First-principles data

[r²SCAN] amorphous In-Ga-Zn-O (In:Ga:Zn = 3:2:1), O atom (bonded to 1 In, 1 Ga and 1 Zn; 3.31 Å from the defect) at an O vacancy (charge 0; the missing O was bonded to 3 In; nearest metals In at 1.7 Å, In at 2.0 Å, In at 2.3 Å, Ga at 3.0 Å and Ga at 3.5 Å) (remark: not checked against measurements; a learned potential made the glass; with the core hole its sign may differ): initial-state O 1s core-level binding energy shift relative to the O average in the defect-free film = -0.18 eV, initial-state O 1s core-level shift (CLS) from the same atom's binding energy in the pristine structure = 0.02 eV
[r²SCAN] amorphous oxide of In and Ga in the atomic ratio 2:1, O atom (bonded to 2 In and 2 Ga; 2.54 Å from the defect) at an O vacancy holding one H (charge -1; as H on metal; the missing O was bonded to 2 In and 2 Ga; nearest metals In at 1.6 Å, In at 2.0 Å, Ga at 2.2 Å, Ga at 3.0 Å and Ga at 3.3 Å) (remark: not checked against measurements; a learned potential made the glass; it may ionize in a larger cell; metals trap two of the electrons, and in HSE06 such forms are almost never as stable as charge +1; includes a lasting rearrangement of the glass; without the cell's charged background, about 0.2 eV higher per unit of positive charge; with the core hole its sign may differ): initial-state O 1s core-level binding energy shift relative to the O average in the defect-free film = 0.36 eV, initial-state O 1s core-level shift (CLS) from the same atom's binding energy in the pristine structure = -0.04 eV